{"compound": "YPt3P", "space_group": "P4mm", "system": "-3% biaxial strain in the (001) plane, other dimensions held", "method": "HSE06", "computed band-gap energy [eV]": 0.0}
{"compound": "TiPtCu4", "space_group": "F-43m", "method": "PET-MAD-S 1.6 (machine-learned potential)", "mean atomic volume [Å3/atom]": 13}
{"compound": "CdCrSn", "space_group": "P4/nmm", "method": "PBEsol+SOC", "magnetic moment per atom [Bohr magnetons per atom]": 0.0}
{"compound": "Pt6CuSb", "space_group": "Fm-3m", "method": "SG4", "longitudinal wave speed c_L in a polycrystal [km s⁻¹]": 4.260, "shear sound speed (polycrystalline) [km s⁻¹]": 1.914, "Debye temperature Θ_D from the average sound velocity [K]": 259.6}
{"compound": "calcium tungstate", "space_group": "I41/a", "system": "under 6 GPa", "method": "HSE06", "computed min. direct gap [eV]": 5.789}
{"compound": "Be2Ge2P3Sb", "space_group": "C2", "method": "PET-OMat-S (machine-learned potential)", "E_f [eV/atom]": -0.2}
{"compound": "CaPt2GaGe", "space_group": "I4mm", "method": "optB86b-vdW", "E_f [eV/atom]": -0.8}
{"compound": "TaRhPtMn", "space_group": "I-4m2", "method": "MACE-MPA-0 (machine-learned potential)", "E_f [eV/atom]": -0.5}
{"compound": "AgCuZn2", "space_group": "Pmmn", "method": "PET-OMat-S (machine-learned potential)", "mean atomic volume [Å3/atom]": 15}
{"compound": "ordered AlP0.5Sb0.5", "space_group": "R3m", "method": "vdW-DF2", "mean atomic volume [Å3/atom]": 27}
{"compound": "WNi", "space_group": "P4/mmm", "method": "r2SCAN", "mass density [g/cc]": 15.34, "mean nearest-neighbour distance [Å]": 2.643, "cell parameter a [Å]": 2.657, "cell length c [Å]": 3.718, "avg. NN distance at the Ni site (12 neighbors) [Å]": 2.648}
{"compound": "CaAgZn2Al", "space_group": "Imm2", "method": "vdW-DF3-opt2", "near-Fermi-level density of states (DOS, window half-width ≈ 0.2 eV) [states/eV per atom]": 0.502}
{"compound": "RbCrS2", "space_group": "R3m", "system": "ε_biax = +1% in the (10-10) plane", "method": "HSE06", "min. optical phonon freq. at Γ (imag. as negative) [cm^-1]": 79.48}
{"compound": "quicklime", "space_group": "P63mc", "method": "EV93", "computed min. direct gap [eV]": 4.461, "measured": "CaO (NaCl structure, Fm-3m): smallest direct gap 6.88 eV (2 K, at X)"}
{"compound": "LiIn3P2Se2", "space_group": "P-4m2", "method": "HSEsol", "computed min. direct gap [eV]": 1.624}
{"compound": "Nowotny–Juza LiMgAs", "method": "MS-PBEl", "mean atomic volume [Å3/atom]": 20}
{"compound": "Au2AgZn", "space_group": "P4/mmm", "method": "HSE06", "min. optical phonon freq. at Γ (imag. as negative) [cm^-1]": 61.79}
{"compound": "In2Si2O7", "space_group": "C2/m", "system": "-2.4% uniaxial strain along [010], other dimensions held", "method": "optB86b-vdW", "computed min. direct gap [eV]": 3.050}
{"compound": "BaMgTe2", "space_group": "Cmcm", "method": "HSE06", "computed band-gap energy [eV]": 2.1}
{"compound": "BaMg6In2", "space_group": "P4/mmm", "method": "PBEsol", "min. optical phonon freq. at Γ (imag. as negative) [cm^-1]": 64.56}
{"compound": "TaNi2", "space_group": "P6/mmm", "method": "HSE06", "near-Fermi-level density of states (DOS, window half-width ≈ 0.2 eV) [states/eV per atom]": 0.800, "⟨v_F⟩ [10⁵ m/s]": 5.257}
{"compound": "rubidium hexafluorotantalate", "space_group": "Fm-3m", "method": "LDA", "remark": "doubtful", "effective mass of electrons [m₀]": 7.09}
{"compound": "Ru2Rh4In5Ga", "space_group": "I4mm", "system": "+1% uniaxial strain along [110]", "method": "SCAN+rVV10", "near-Fermi-level density of states (DOS, window half-width ≈ 0.4 eV) [states/eV per atom]": 0.378}
{"compound": "γ-germanium nitride", "space_group": "Fd-3m", "system": "-1% [001] uniaxial strain", "method": "GW (G0W0@HSE06)", "computed band-gap energy [eV]": 3.5}
{"compound": "calcium diantimonide", "space_group": "Cmcm", "method": "PBEsol", "remark": "doubtful", "near-Fermi-level density of states (DOS, window half-width ≈ 0.2 eV) [states/eV per atom]": 0.331}
{"compound": "CsBi2F7", "space_group": "Cmmm", "system": "+1.5% [001] uniaxial strain", "method": "HSE06", "mean atomic volume [Å3/atom]": 20}
{"compound": "Cr3Si-type Ta3Pt", "method": "LDA", "near-Fermi-level density of states (DOS, window half-width ≈ 0.2 eV) [states/eV per atom]": 1.152}
{"compound": "Mg3Ag2In", "space_group": "P4/mmm", "method": "MACE-MPA-0 (machine-learned potential)", "E_f [eV/atom]": -0.2}
{"compound": "ZrHf2SSe5", "space_group": "P3m1", "method": "r2SCAN0", "computed band-gap energy [eV]": 2.0}
{"compound": "chalcopyrite silver gallium telluride", "system": "-1.5% [110] uniaxial strain", "method": "HSE06", "computed min. direct gap [eV]": 1.215, "ΔE vs. the undeformed cell [meV/atom]": 1.113, "applied uniaxial stress (σ > 0 for tension) [GPa]": -0.770, "measured": "unstrained AgGaTe2 (chalcopyrite, I-42d): band gap 1.35 eV"}
{"compound": "Nb2GaAl3", "space_group": "R-3m", "system": "at 6 GPa", "method": "MACE-MPA-0 (machine-learned potential)", "mean atomic volume [Å3/atom]": 15}
{"compound": "AuCuIn2Se4", "space_group": "I-4", "method": "HSE06", "computed min. direct gap [eV]": 0.438}